DFT results

O4 Sn1 Zr1 (space group #65), 1 + 1 superlattice by GGA-PBEsol -> hole mass (harmonic mean over directions) 1.696 m_e
F2 Mg1 P2 Sr2 Zn1 (space group #115), 1 + 1 superlattice by GGA-PBEsol (remark: doubtful) -> hole mass (harmonic mean over directions) 0.482 m_e
CsAuCl4 (space group C2/c) by GGA-PBEsol (remark: doubtful: two programs disagree under PBEsol) -> hole mass (harmonic mean over directions) 1.930 m_e
As1 Ge1 Se1 (space group #12) by r²SCAN+D3(BJ) -> hole mass (harmonic mean over directions) 0.420 m_e
Fe2 Li2 Nb1 Sn2 Ta1 (space group #115), 1 + 1 superlattice by HLE16 -> hole mass (harmonic mean over directions) 1.153 m_e
Br4 Cl2 Cs2 Ge1 Sn1 (space group #8), 1 + 1 superlattice by r2SCAN meta-GGA -> hole mass (harmonic mean over directions) 0.071 m_e
Co1 Ir1 Nb2 Si2 (space group #115), 1 + 1 superlattice by MS-B86bl -> hole mass (harmonic mean over directions) 0.313 m_e
Ag1 Bi1 S3 Sr1 (space group #11) by DFT-LDA (remark: doubtful) -> hole mass (harmonic mean over directions) 1.238 m_e
C2 Cu1 K1 (space group #123) by GGA-PBEsol -> hole mass (harmonic mean over directions) 1.017 m_e, highest zone-centre vibration of the computed cell 1960 cm⁻¹
Al1 Ga1 Rb2 S4 (space group #5), 1 + 1 superlattice by r2SCAN meta-GGA (remark: doubtful) -> hole mass (harmonic mean over directions) 2.438 m_e
Br2 Cs1 F4 Hf1 Rb1 (space group #8), 1 + 1 superlattice by WC (remark: doubtful) -> hole mass (harmonic mean over directions) 3.965 m_e
ZnHfO3 (space group R3c) by r2SCAN meta-GGA -> hole mass (harmonic mean over directions) 2.885 m_e
Al2 As1 Ga1 In1 P1 Sb2 (space group #1), 1 + 1 superlattice by EV93 -> hole mass (harmonic mean over directions) 0.199 m_e
Zn4SeTe3 (space group R3m) by GGA-PBEsol -> hole mass (harmonic mean over directions) 0.186 m_e, shear modulus (Hill average) 24.81 GPa, Young's modulus (Hill average) 64.40 GPa, elastic constant C11 91.23 GPa, elastic constant C12 36.21 GPa, elastic constant C13 31.18 GPa
PbSn2S2Te (space group Cmc21) by GGA-PBEsol (remark: doubtful) -> hole mass (harmonic mean over directions) 0.262 m_e
RbAgC2 (space group P42/mmc) by HSE06 hybrid DFT (remark: doubtful) -> hole mass (harmonic mean over directions) 1.246 m_e
Ba1 Bi2 Ca1 H2 Zn2 (space group #6), 1 + 1 superlattice by GLLB-SC -> hole mass (harmonic mean over directions) 0.068 m_e
orthorhombic InVO4 by PBEsol+U (remark: doubtful) -> hole mass (harmonic mean over directions) 1.401 m_e
Al2 S1 Se2 (space group #109) by r2SCAN meta-GGA -> hole mass (harmonic mean over directions) 0.555 m_e, median energy of the optical transitions 6.780 eV
Au1 Cs1 Se1 (space group #63) by r2SCAN meta-GGA -> hole mass (harmonic mean over directions) 0.848 m_e
In2GaAlSb4 (space group Cm) by LAK -> hole mass (harmonic mean over directions) 0.096 m_e
Pb3 S1 Se1 Sn1 Te2 (space group #8), 1 + 1 superlattice by TM (remark: doubtful) -> hole mass (harmonic mean over directions) 0.175 m_e
davemaoite (CaSiO3) (space group #221) by DFT-LDA -> hole mass (harmonic mean over directions) 0.857 m_e
CsKBa2Sb2 (space group P-3m1), 1 + 1 superlattice by HSEsol -> hole mass (harmonic mean over directions) 0.178 m_e, shear modulus (Hill average) 15.71 GPa, Young's modulus (Hill average) 38.79 GPa, highest zone-centre vibration of the computed cell 112.4 cm⁻¹, Poisson's ratio (Hill average) 0.234, longitudinal speed of sound in a polycrystal 3.044 km/s